Calculated properties

Crystal	Space group	Case	Method	Remark	Result
Pt4Ni2CuAgAl8	Imm2	-	PBEsol	-	density of states within about 0.4 eV of the Fermi energy 0.293 states/eV per atom
monoclinic Ti₅CN₄	#12	neutral titanium vacancy (next to 6 N), 30-atom simulation cell	MS2	-	density of states within about 0.4 eV of the Fermi energy 0.294 states/eV per atom
TaW2N3	P-6m2	-	PBEsol	-	density of states within about 0.4 eV of the Fermi energy 0.460 states/eV per atom
HfTiW2O8	P1	-	PBEsol	-	density of states within about 0.4 eV of the Fermi energy 0.436 states/eV per atom; ΔE_mix vs. Pc HfWO₄ and Pc TiWO₄ 2.837 meV/atom
hexagonal Ti₇Nb₃Si₆	#189	zirconium-on-titanium substitution (15-fold site), on 1 of 14 sublattice sites	PBEsol	-	density of states within about 0.4 eV of the Fermi energy 0.763 states/eV per atom
tetragonal Ta₂Si (ditantalum silicide)	#140	arsenic-on-silicon substitution, on 1 of 8 sublattice sites	PBEsol	-	density of states within about 0.4 eV of the Fermi energy 0.600 states/eV per atom
Hf₂CSn MAX phase	-	nitrogen-on-carbon substitution, with 12.5% nitrogen	r²SCAN	-	density of states within about 0.4 eV of the Fermi energy 0.333 states/eV per atom
Heusler FeCo₂Si	-	neutral silicon vacancy, 32-atom simulation cell	PBEsol	-	density of states within about 0.4 eV of the Fermi energy 0.607 states/eV per atom; degree of spin polarisation around EF -26.10 %; net spin magnetic moment per cell 41.62 Bohr magnetons; maximum local spin moment 2.745 Bohr magnetons
L21 MnCo₂Si	-	neutral cobalt vacancy, 32-atom simulation cell	r²SCAN	-	density of states within about 0.4 eV of the Fermi energy 0.314 states/eV per atom; degree of spin polarisation around EF 83.22 %; net spin magnetic moment per cell 37 Bohr magnetons; maximum local spin moment 3.101 Bohr magnetons
cubic Li₂AuCd	#225	indium-on-cadmium substitution, on 1 of 8 sublattice sites	PBEsol	-	density of states within about 0.4 eV of the Fermi energy 0.287 states/eV per atom
Ba3SrCo4O12	Pm	Fe substituting for Co (site 1 of 4), 12.5% Fe	r²SCAN	-	density of states within about 0.4 eV of the Fermi energy 0.320 states/eV per atom; degree of spin polarisation around EF -92.23 %; net spin magnetic moment per cell 9 Bohr magnetons; maximum local spin moment 2.099 Bohr magnetons
monoclinic Ga₃AlAsN₃	#6	-	PBE	-	density of states within about 0.4 eV of the Fermi energy 0.057 states/eV per atom
orthorhombic TiGeSi	#22	gallium-on-silicon substitution, on 1 of 12 sublattice sites	PBEsol	-	density of states within about 0.4 eV of the Fermi energy 0.388 states/eV per atom
6R-tantalum disulfide	-	bromine-on-sulfur substitution (site 4 of 4), on 1 of 16 sublattice sites	optB88-vdW	-	density of states within about 0.4 eV of the Fermi energy 0.435 states/eV per atom
cubic Li₃Au	#225	-	PBE	-	density of states within about 0.4 eV of the Fermi energy 0.327 states/eV per atom
HfTi2VO8	Cmmm	neutral O vacancy (next to 1 Hf, 1 Ti and 1 V), 24-atom cell	r²SCAN	doubtful: the average over energy may be far from the value at the Fermi level itself, and can even change the other way	density of states within about 0.4 eV of the Fermi energy 0.156 states/eV per atom